Computed values

formula, space group, system, method, remark, result
cubic TiCu2Al, "Fm-3m, no. 225", under biaxial strain of -1.2% in the (111) plane, MACE-MPA-0 (machine-learned potential), -, "energy relative to the unstrained cell 4.150 meV/atom; mean in-plane stress, positive in tension -4.115 GPa"
trigonal ordered GaTe0.375Se0.625, "P3m1, no. 156", under biaxial strain of +3% in the (0001) plane, PET-MAD-S 1.6+D3(BJ) (machine-learned potential), -, "energy relative to the unstrained cell 14.56 meV/atom; mean in-plane stress, positive in tension 2.792 GPa"
beta-TaNO, "P2_1/c, no. 14", shear strain of +2.25% between the [001] and [010] directions, DFT-PBEsol, -, energy relative to the unstrained cell 1.930 meV/atom; shear stress 2.596 GPa
orthorhombic Rh3Zn, "Imm2, no. 44", "+1.5% biaxial strain parallel to (100), zero out-of-plane strain", DFT-r2SCAN, doubtful, energy relative to the unstrained cell 9.878 meV/atom
monoclinic In3AsS3, "Cm, no. 8", under biaxial strain of -1.5% in the (010) plane, MACE-MPA-0 (machine-learned potential), -, "energy relative to the unstrained cell 2.419 meV/atom; mean in-plane stress, positive in tension -0.907 GPa"
kyanite (Al2SiO5), -, under biaxial strain of -1.2% in the (100) plane, PET-OMat-S+D3(BJ) (machine-learned potential), -, "energy relative to the unstrained cell 3.469 meV/atom; mean in-plane stress, positive in tension -5.065 GPa"
rhombohedral digadolinium carbide, "R-3m, no. 166", -2% uniaxial strain parallel to [0001], MACE-MPA-0 (machine-learned potential), -, "energy relative to the unstrained cell 1.676 meV/atom; uniaxial stress, positive in tension -1.161 GPa"
trigonal CV2, "P-3m1, no. 164", under biaxial strain of +1% in the (11-20) plane, PET-OMAD-S (machine-learned potential), -, "energy relative to the unstrained cell 3.168 meV/atom; mean in-plane stress, positive in tension 4.641 GPa"
trigonal BaMgCu2P2, "P-3m1, no. 164", under biaxial strain of -1.5% in the (10-10) plane, SevenNet-0 (machine-learned potential), -, "energy relative to the unstrained cell 2.356 meV/atom; mean in-plane stress, positive in tension -1.279 GPa"
rhombohedral LaY2B6, "R-3m, no. 166", under biaxial strain of +2% in the (0001) plane, mBEEF, doubtful, energy relative to the unstrained cell 6.811 meV/atom
tetragonal ordered Ga0.6Al0.4As, "I-4m2, no. 119", +3% uniaxial strain parallel to [100], GFN1-xTB (tight binding), -, "energy relative to the unstrained cell 4.455 meV/atom; uniaxial stress, positive in tension 2.001 GPa"
monoclinic TaW7, "C2/m, no. 12", -1.6% uniaxial strain parallel to [100], GFN1-xTB (tight binding), -, "energy relative to the unstrained cell 7.687 meV/atom; uniaxial stress, positive in tension -9.633 GPa"
CaRhCoP2, I-4m2, "+1.5% biaxial strain in the (100) plane, other dimensions held", PET-OMat-S (machine-learned potential), -, "energy relative to the unstrained cell 5.116 meV/atom; mean in-plane stress, positive in tension 3.361 GPa"
monoclinic ordered In0.75Ga0.25P0.25As0.75, "Cm, no. 8", under biaxial strain of -2% in the (001) plane, BEEF-vdW, -, "energy relative to the unstrained cell 6.566 meV/atom; mean in-plane stress, positive in tension -1.909 GPa"
orthorhombic ordered Hf1.5Ti0.5Pt3, "Amm2, no. 38", under biaxial strain of +0.5% in the (001) plane, PET-OMat-S (machine-learned potential), -, "energy relative to the unstrained cell 0.883 meV/atom; mean in-plane stress, positive in tension 1.615 GPa"
HgZn3S3Te, R3m, "+1.6% biaxial strain in the (0001) plane, other dimensions held", Stillinger-Weber (force field), -, "energy relative to the unstrained cell 7.876 meV/atom; mean in-plane stress, positive in tension 3.283 GPa"
TlCuO2, P63/mmc, -1.5% biaxial strain in the (0001) plane, DFT-r2SCAN, -, "energy relative to the unstrained cell 3.286 meV/atom; mean in-plane stress, positive in tension -2.147 GPa"
FeSi-type cobalt monogermanide, -, under biaxial strain of -2.4% in the (001) plane, PET-OMat-S (machine-learned potential), -, "energy relative to the unstrained cell 10.70 meV/atom; mean in-plane stress, positive in tension -5.932 GPa"
rhombohedral PtIn2GeO6, "R3, no. 146", +2.4% uniaxial strain parallel to [0001], DFT-HSE06, -, "energy relative to the unstrained cell 2.735 meV/atom; uniaxial stress, positive in tension 3.263 GPa"
anatase titanium dioxide, "I4_1/amd, no. 141", under biaxial strain of -1% in the (001) plane, WC, -, "energy relative to the unstrained cell 2.100 meV/atom; mean in-plane stress, positive in tension -2.772 GPa"
trigonal Pd2AuAgSn4, "P-3m1, no. 164", +1.5% uniaxial strain parallel to [0001], DFT-r2SCAN, doubtful, energy relative to the unstrained cell 1.068 meV/atom
Ru2Al3, I4/mmm, "+1.5% uniaxial strain along [100], other dimensions held", DFT-PBEsol, -, "energy relative to the unstrained cell 3.143 meV/atom; uniaxial stress, positive in tension 4.926 GPa"
hexagonal InGeP, "P6_3mc, no. 186", "-4.5% biaxial strain parallel to (11-20), zero out-of-plane strain", DFT-PBEsol, doubtful, energy relative to the unstrained cell 31.82 meV/atom
cadmium telluride, -, shear strain of +4.5% between the [001] and [110] directions, DFT-r2SCAN, -, energy relative to the unstrained cell 4.473 meV/atom; shear stress 0.899 GPa
orthorhombic MnFe14Al, "Cmmm, no. 65", +1% uniaxial strain parallel to [001], MACE-MPA-0 (machine-learned potential), -, "energy relative to the unstrained cell 0.838 meV/atom; uniaxial stress, positive in tension 2.297 GPa"
tetragonal LaTa2Ge2, "I4/mmm, no. 139", under biaxial strain of -1.5% in the (100) plane, PET-OMAD-S (machine-learned potential), -, "energy relative to the unstrained cell 1.535 meV/atom; mean in-plane stress, positive in tension -0.785 GPa"
monoclinic ordered Sn0.5Ge0.5SSe, "Cm, no. 8", "+2% biaxial strain parallel to (100), zero out-of-plane strain", PET-MAD-S 1.6+D3(BJ) (machine-learned potential), -, "energy relative to the unstrained cell 9.419 meV/atom; mean in-plane stress, positive in tension 3.139 GPa"
orthorhombic ordered MgMo0.75W0.25N2, "Imm2, no. 44", under biaxial strain of -1% in the (001) plane, MACE-MPA-0 (machine-learned potential), -, "energy relative to the unstrained cell 2.558 meV/atom; mean in-plane stress, positive in tension -4.103 GPa"
tetragonal Cu2CdGeTe4, "I-42m, no. 121", under biaxial strain of +2.4% in the (001) plane, PET-OMAD-S (machine-learned potential), -, "energy relative to the unstrained cell 5.342 meV/atom; mean in-plane stress, positive in tension 1.241 GPa"
monoclinic NiAg5In4, "C2/m, no. 12", under biaxial strain of +1.2% in the (001) plane, DFT-r2SCAN, doubtful, energy relative to the unstrained cell 1.712 meV/atom
chalcopyrite copper gallium diselenide, -, shear strain of +1.2% between the [110] and [001] directions, DFT-PBEsol, -, energy relative to the unstrained cell 0.399 meV/atom; shear stress 0.493 GPa
Lu2Cu2SrPbS6, Amm2, "+1.5% uniaxial strain along [100], other dimensions held", DFT-r2SCAN, -, "energy relative to the unstrained cell 1.722 meV/atom; uniaxial stress, positive in tension 1.709 GPa"